r2SCAN+rVV10 run on Cmc21 Al4CO4(010) on C2/c SrAl4O7(100) finished: work of separation (WoS) = 1.31 J/m2, minimum atom–atom distance between film and substrate = 1.73 Å, dipole-induced potential shift at the interface = 1.61 eV
r2SCAN+rVV10 run on lithium chloride (100)/Ga₂AsP (001) [zincblende (100)] finished: work of separation (WoS) = 0.280 J/m2, minimum atom–atom distance between film and substrate = 2.44 Å, dipole-induced potential shift at the interface = -0.962 eV
r2SCAN+rVV10 run on Fm-3m VN(100) on Im-3m Na(100) finished: work of separation (WoS) = 0.729 J/m2, minimum atom–atom distance between film and substrate = 2.41 Å, ΔΦ (VN relative to Na) = 1.04 eV
r2SCAN+rVV10 run on TmAu (110)/titanium nitride (100) finished: work of separation (WoS) = 1.81 J/m2, minimum atom–atom distance between film and substrate = 2.33 Å, ΔΦ (TmAu relative to TiN) = 0.735 eV
r2SCAN+rVV10 run on cubic zinc sulfide (100)/tetragonal zirconia (100) finished: work of separation (WoS) = 1.21 J/m2, minimum atom–atom distance between film and substrate = 1.94 Å, dipole-induced potential shift at the interface = 1.30 eV
r2SCAN+rVV10 run on P63/mmc BN(0001) on Fm-3m MgO(100) finished: work of separation (WoS) = 0.399 J/m2, minimum atom–atom distance between film and substrate = 2.90 Å, dipole-induced potential shift at the interface = -0.127 eV
r2SCAN+rVV10 run on zirconium nitride (100)/platinum diselenide (0001) finished: work of separation (WoS) = 1.40 J/m2, minimum atom–atom distance between film and substrate = 2.77 Å, ΔΦ (ZrN relative to PtSe₂) = -2.75 eV
r2SCAN+rVV10 run on Fm-3m LiCl(100) on F-43m SiC(110) finished: work of separation (WoS) = 0.580 J/m2, minimum atom–atom distance between film and substrate = 2.04 Å, dipole-induced potential shift at the interface = -1.55 eV
r2SCAN+rVV10 run on magnesium silicide (111)/Ca₄P₂O (101) finished: work of separation (WoS) = 1.09 J/m2, minimum atom–atom distance between film and substrate = 2.55 Å, dipole-induced potential shift at the interface = 0.944 eV
r2SCAN+rVV10 run on strontium oxide (100)/4H silicon carbide (112̄0) finished: work of separation (WoS) = 1.86 J/m2, minimum atom–atom distance between film and substrate = 1.82 Å, dipole-induced potential shift at the interface = -5.43 eV
r2SCAN+rVV10 run on yttrium orthoaluminate (001)/rhombohedral lanthanum aluminate (112̄0) finished: work of separation (WoS) = 3.91 J/m2, minimum atom–atom distance between film and substrate = 1.87 Å, dipole-induced potential shift at the interface = 0.0225 eV
r2SCAN+rVV10 run on magnesium oxide (100)/silver gallium sulfide (101) finished: work of separation (WoS) = 0.638 J/m2, minimum atom–atom distance between film and substrate = 1.98 Å, dipole-induced potential shift at the interface = -2.37 eV